First-principles data

HSE06 predicts that v<sub>Ge</sub> in zinc blende Si<sub>0.5</sub>Ge<sub>0.5</sub> (an ordered alloy, charge -3, spin 1/2, about C2v symmetry, nucleus: Ge with 4 Si at 2.40 to 2.43 Å, 6.51 Å from the atom with the most spin, mean of 2 alike) (remark: a lower, rearranged state exists; the state is in doubt; the isotropic part lacks core polarization) has an a<sub>iso</sub>(⁷³Ge) of -4.96 MHz and a ⁷³Ge axial hyperfine parameter b (defined by A∥ = a + 2b) of -0.94 MHz.
DD-PBE0 on HSE06 geometries gives the (C<sub>O</sub> + Ge<sub>Si</sub>) complex in low quartz (silica) (charge -1, spin 1/2, about C1 symmetry, nucleus: Ge with 3 O at 1.78 Å and 1 C at 1.82 Å, part of the defect, 1.82 Å from the atom with the most spin) (remark: the isotropic part lacks core polarization) an a<sub>iso</sub>(⁷³Ge) of 31.3 MHz and a ⁷³Ge axial hyperfine parameter b (defined by A∥ = a + 2b) of -1.88 MHz.
DD-PBE0 on HSE06 geometries predicts that a vacancy of Ge next to a vacancy of Ge in diamond-cubic Ge (Fd-3m) (at the measured lattice, charge -1, spin 1/2, about Cs symmetry, nucleus: Ge with 4 Ge at 2.45 to 2.54 Å, 3.97 Å from the atom with the most spin, mean of 2 alike) (remark: this charge is never the stable one; may be spin-contaminated; the isotropic part lacks core polarization) has an a<sub>iso</sub>(⁷³Ge) of -10.6 MHz and a ⁷³Ge axial hyperfine parameter b (defined by A∥ = a + 2b) of -1.46 MHz.